DFT results

## tantalum carbide Ta2C (P-3m1, #164), Pt_{Ta}
optB86b-vdW on r2SCAN geometries results
remark: not checked against measurements
defect formation energy of dissolved Pt, chemical potentials fixed by bulk Pt and bulk Ta: 2.14 eV

## rhodium interstitial in amorphous Al3O3N, charge 0, mean over cells' lowest sites
r2SCAN meta-GGA results
remark: not checked against measurements; a learned potential made the glass
solution energy with respect to elemental bulk Rh: 3.02 eV
insertion energy relative to an isolated Rh atom: -2.39 eV

## hydrogenated amorphous silicon, with 10% H (modelled as H12Si108), one Kr atom, at one cell's lowest site, centred 2.57 Å from the nearest atom of the undisturbed glass, closest contact Kr to H 2.68 Å
PBE0-D3(BJ) on r2SCAN+rVV10 geometries results
remark: not checked against measurements; a learned potential made the glass
solution energy E_sol (gas-phase reference, negative = bound): -0.28 eV

## tantalum nitride TaN (P-6m2, #187), one Ar atom captured by the N monovacancy, Ar next to 6 Ta and 8 N, including the vacancy's formation, Ar taken from Ar gas, removed N referred to the pure element
r2SCAN meta-GGA results
remark: not checked against measurements
heat of solution without zero-point correction: 14.46 eV
solution energy E_sol including zero-point energy: 14.54 eV

## silicon interstitial in amorphous Ni55W45, relaxed from the largest voids, mean over sites
RPBE on r2SCAN geometries results
remark: not checked against measurements; a learned potential made the glass
solution energy with respect to elemental bulk Si: -0.93 eV
solution energy at the easiest hop's saddle against bulk Si: 0.42 eV

## niobium nitride Nb4N3 (I4/mmm, #139), Ag_{Nb}, the lowest of the inequivalent sites
optB86b-vdW on r2SCAN geometries results
remark: not checked against measurements
defect formation energy of dissolved Ag, chemical potentials fixed by bulk Ag and bulk Nb: 3.47 eV

## Ti3SiC2 (P63/mmc), Ga on Ti's site, the lowest of the inequivalent sites
PBEsol on r2SCAN geometries results
remark: not checked against measurements
defect formation energy of dissolved Ga, chemical potentials fixed by bulk Ga and bulk Ti: 3.77 eV

## MoN (Pnma), Pd on N's site
optB86b-vdW on r2SCAN geometries results
remark: not checked against measurements; the perfect host can distort, which makes this less sure
E_sol(Pd) vs. bulk Pd and N2: 5.84 eV

## an extra Ge atom in hydrogenated amorphous carbon (a-C:H) with 36% H, charge +1, Fermi level at mid-gap, mean over cells' lowest sites
PBEsol on r2SCAN geometries results
remark: not checked against measurements; the glass is a bond-switching model; charge or spin leaves the guest in some cells; the glass settled further in some cells
solution energy with respect to elemental bulk Ge: 3.26 eV
insertion energy relative to an isolated Ge atom: -0.89 eV

## titanium aluminum nitride TiAlN2 (I41/amd, #141), one P atom captured by the Al monovacancy, P next to 3 N, one Ti atom moved from its own site to a site of Al, including the vacancy's formation, P taken from P2 gas, removed Al referred to the pure element
r2SCAN+rVV10 on rescaled r2SCAN geometries results
remark: not checked against measurements
heat of solution without zero-point correction: 3.86 eV
ZPE-corrected solution energy (ZPE from r2SCAN): 3.91 eV

## tantalum aluminum carbide Ta2AlC (P63/mmc, #194), Mo_{i}
RPBE on r2SCAN geometries results
remark: not checked against measurements
Mo defect formation energy (reference: elemental bulk Mo): 2.67 eV

## vanadium nitride V2N (P-31m, #162), Mo_{V}, rich limits set by the pure elements or spontaneous vacancies, ignoring other compounds
PBEsol on r2SCAN geometries results
remark: not checked against measurements
defect formation energy of dissolved Mo, V-rich chemical potentials, bulk Mo reference: 1.10 eV
defect formation energy of dissolved Mo, N-rich chemical potentials, bulk Mo reference: -0.58 eV

## tantalum silicide TaSi2 (P6222, #180), one O atom captured by the Ta monovacancy, O next to 3 Si, including the vacancy's formation, O taken from O2 gas, removed Ta referred to the pure element
RPBE on rescaled r2SCAN geometries results
remark: not checked against measurements
heat of solution without zero-point correction: 1.66 eV
ZPE-corrected solution energy (ZPE from r2SCAN): 1.69 eV

## hafnium carbide HfC (Fm-3m, #225), Ta_{Hf}
optB86b-vdW on r2SCAN geometries results
remark: not checked against measurements
defect formation energy of dissolved Ta, chemical potentials fixed by bulk Ta and bulk Hf: 0.33 eV

## an extra Ti atom in amorphous SiO2, charge 0, mean over cells' lowest sites
r2SCAN meta-GGA results
remark: not checked against measurements; a learned potential made the glass
solution energy with respect to elemental bulk Ti: 1.40 eV
insertion energy relative to an isolated Ti atom: -3.24 eV

## Ir-Al compound IrAl (Pm-3m, #221), one Br atom captured by the Ir monovacancy, Br next to 8 Al and 5 Ir, including the vacancy's formation, Br taken from Br2 gas, removed Ir referred to the pure element
RPBE on rescaled r2SCAN geometries results
remark: not checked against measurements; the real crystal is probably full of vacancies, unlike this ideal one
heat of solution without zero-point correction: 5.86 eV
ZPE-corrected solution energy (ZPE from r2SCAN): 5.88 eV

## hafnium boride HfB2 (P6/mmm, #191), Mn_{Hf}, rich limits set by the pure elements or spontaneous vacancies, ignoring other compounds
r2SCAN meta-GGA results
remark: not checked against measurements; may not be converged with the cell's size
defect formation energy of dissolved Mn, Hf-rich chemical potentials, bulk Mn reference: 2.91 eV
defect formation energy of dissolved Mn, B-rich chemical potentials, bulk Mn reference: -0.30 eV

## NiSi (Pnma), O trapped at a vacancy of Si, O next to 1 Si and 3 Ni, including the vacancy's formation, O taken from O2 gas, removed Si referred to the pure element
r2SCAN meta-GGA results
remark: not checked against measurements
heat of solution without zero-point correction: 0.59 eV
solution energy E_sol including zero-point energy: 0.62 eV

## nickel silicide Ni2Si (Pnma, #62), Ti_{Ni}, the lowest of the inequivalent sites, rich limits set by the pure elements or spontaneous vacancies, ignoring other compounds
optB86b-vdW on r2SCAN geometries results
remark: not checked against measurements
defect formation energy of dissolved Ti, Ni-rich chemical potentials, bulk Ti reference: 0.20 eV
defect formation energy of dissolved Ti, Si-rich chemical potentials, bulk Ti reference: -0.60 eV

## rhodium silicide RhSi (Pnma, #62), Li_{Rh}
optB86b-vdW on r2SCAN geometries results
remark: not checked against measurements
defect formation energy of dissolved Li, chemical potentials fixed by bulk Li and bulk Rh: 1.49 eV

## Nb-Al compound NbAl3 (I4/mmm, #139), Ru_{Al}, the lowest of the inequivalent sites
RPBE on r2SCAN geometries results
remark: not checked against measurements
defect formation energy of dissolved Ru, chemical potentials fixed by bulk Ru and bulk Al: 1.07 eV

## iridium silicide IrSi (Pnma, #62), Hf_{Si}, rich limits set by the pure elements or spontaneous vacancies, ignoring other compounds
RPBE on r2SCAN geometries results
remark: not checked against measurements
defect formation energy of dissolved Hf, Ir-rich chemical potentials, bulk Hf reference: -0.71 eV
defect formation energy of dissolved Hf, Si-rich chemical potentials, bulk Hf reference: 0.62 eV

## molybdenum nitride Mo2N (I41/amd, #141), Fe_{i}
r2SCAN meta-GGA results
remark: not checked against measurements; the host's order may not be its lowest; the perfect host can distort, which makes this less sure; the ideal crystal is unstable in this method
Fe defect formation energy (reference: elemental bulk Fe): 3.79 eV

## titanium silicide TiSi2 (Fddd, #70), Cd_{Si}
PBEsol on r2SCAN geometries results
remark: not checked against measurements
defect formation energy of dissolved Cd, chemical potentials fixed by bulk Cd and bulk Si: 2.43 eV